Calculations on substitutional I at the Al site 4.9 Å below the Al/Sc-terminated Al3Sc(111) surface with rev-vdW-DF2 (remark: this method missed its lab check on pure metals) yield a substitution energy (I taken from gaseous HI minus ½ H2, Al returned to solid Al) of 1.87 eV.
Calculations on a free-standing 0.76 nm thick (111) film of RuSi [Pm-3m] (9 atomic layers, both faces Si-terminated, 300 K, current along [10-1]) with RPBE on rescaled r2SCAN geometries (remark: not checked against measurements) yield a ballistic conductance per width of 6.93 G₀/nm, a ballistic conductance per cross-sectional area of 0.701 ×10¹⁵ S/m², a ratio to the bulk's ballistic conductance per area of 1.59 and a ratio to the bulk's conductivity (at the same constant relaxation time) of 0.796.
Calculations on (0001)-oriented wurtzite Al0.75Sc0.25N between short-circuited tantalum-terminated TaC(111) electrodes (monodomain layer 8 cation planes thick, lower-fraction cation ordered into zigzag chains, abrupt junctions, B1-phase TaC strained to be commensurate with the layer, plane index rising toward the interface P points to) with r2SCAN+rVV10 (remark: not checked against measurements) yield an out-of-plane polar cation-anion offset in cation plane 1 of 0.51 Å, an out-of-plane polar cation-anion offset in cation plane 2 of 0.53 Å, an out-of-plane polar cation-anion offset in cation plane 3 of 0.52 Å, an out-of-plane polar cation-anion offset in cation plane 4 of 0.52 Å, an out-of-plane polar cation-anion offset in cation plane 5 of 0.52 Å and an out-of-plane polar cation-anion offset in cation plane 6 of 0.53 Å.
Calculations on the reaction Si-O + NH3 → Si-NH2 + H-O of one molecule with one Si-O bond in hydrogen-free a-SiOC containing 9 at.% carbon (Si42C10O64 cell) (single 1.67 Å bond picked for low TS energy, attacked Si 4-fold coordinated by O, leaving O 2-fold coordinated by Si, bond angle at that O 158°) with PBE0-D3(BJ) on r2SCAN+rVV10 geometries (remark: barely checked against measurements; the glass is a bond-switching model; other bonds change too; probably about 0.2 eV too low, to judge by coupled cluster on molecules; includes the molecule's move from another atom, where it may react more easily) yield an activation barrier (from the molecule's lowest state beside the bond) of 0.66 eV.
Calculations on a Si atom (bonded to 3 O at 1.63 to 1.66 Å and 1 Si at 2.42 Å; 1.4 Å from the defect's centre; 2.5 Å into the amorphous SiO2 from the interface) at an O vacancy (charge 0; 3.1 Å into the amorphous SiO2 from the interface) in a stack of Si(001) with an overlayer of SiO2 with r2SCAN ΔSCF on HSE06 geometries (remark: atoms' shifts narrowly missed their lab check; one small model of the interface; the frozen core made Si's shifts 12% too large in test molecules) yield a core-level Si 2p binding-energy shift (relative to the same atom without the defect) of -0.68 eV.
Calculations on COS adsorbate on a hydroxylated α-Al2O3(0001) surface with a bridging OH coverage of 15.3 per nm² (adsorbed without dissociation, 0.73/nm²) with HSE06-D3//r2SCAN+rVV10 (remark: not checked against measurements) yield an adsorption energy (negative if bound) of -0.39 eV.
With HSE06 on r2SCAN geometries, we obtain for an O atom (bonded to 3 In; 3.71 Å from the defect) at interstitial H (charge +1; as a hydroxyl; nearest metals In at 2.6 Å, Zn at 2.6 Å, In at 2.7 Å, In at 3.1 Å and In at 3.2 Å) in a-In-Zn-O (cation ratio In:Zn = 2:1) (remark: such values missed their lab check; a learned potential made the glass; includes a lasting rearrangement of the glass) a quadrupole coupling C_Q of ¹⁷O of 5.11 MHz.
Calculations on D022 Ni3Ta (r2SCAN-relaxed structure) with HSE06 yield a ballistic conductance per area (across the (001) plane) of 0.459 ×10¹⁵ S/m², a ballistic conductance per area (across the (100) plane) of 0.579 ×10¹⁵ S/m², a ballistic conductance per area (across the (110) plane) of 0.627 ×10¹⁵ S/m², a ballistic conductance per area (across the (101) plane) of 0.557 ×10¹⁵ S/m² and a ballistic conductance per area (across the (111) plane) of 0.609 ×10¹⁵ S/m².
With r²SCAN, we obtain for interstitial O near the interface of amorphous Al2O3 on amorphous InGaZnO4 (0.8 Å into the amorphous InGaZnO4 from interface 1, bonded to 1 O at charge +2, bonded to 1 Al + 1 Ga + 1 Zn at charge -2, Fermi level at the VBM of amorphous InGaZnO4, against O2 molecules) (remark: one site in one model; includes a wider rearrangement of the stack; the defect moves or rebonds away from this site; not converged with the cell's size; not checked against measurements) a formation energy (charge -1) of 1.33 eV and a formation energy (charge -2) of 1.58 eV.
Calculations on the gas-phase reaction P(nPr)3 → P(nPr)2 + nPr with ωB97M(2)//PBE0-D3(BJ) yield a bond dissociation enthalpy at 298 K of 305.5 kJ/mol.
Calculations on the nearest metal to an H on metal at an O vacancy holding one H (charge +1) in non-crystalline In–Ga–Zn oxide with [In]:[Ga]:[Zn] = 3:1:2 with LAK ΔSCF on r2SCAN geometries (remark: not checked against measurements; a learned potential made the glass; without the cell's charged background, about 0.2 eV higher per unit of positive charge; some sites include a lasting rearrangement of the glass) yield a core-level Zn 2p binding-energy shift (relative to its element's mean in the defect-free film, mean over 8 sites where that is Zn) of 0.29 eV, a core-level Zn 2p binding-energy shift (relative to its element's mean in the defect-free film, lowest of 8 sites where that is Zn) of 0.01 eV and a core-level Zn 2p binding-energy shift (relative to its element's mean in the defect-free film, highest of 8 sites where that is Zn) of 0.58 eV.
With HSE06 on r2SCAN+rVV10 geometries, we obtain for V_O at the 180° domain wall parallel to (100) in the polar orthorhombic Pca2₁ phase of Hf0.5Zr0.5O2 (with the tetragonal pattern reversed and the polar layers in register, cations ordered in planes that alternate along c, charge 0, defect at (0.25, 0.25, 0.25) of the non-polar parent's cell, 4-fold O site, one defect per 51 Å² of wall) (remark: not checked against measurements) a binding energy to the wall (positive if they attract) of 0.102 eV and a size of its energy difference between the two domains of 0.024 eV.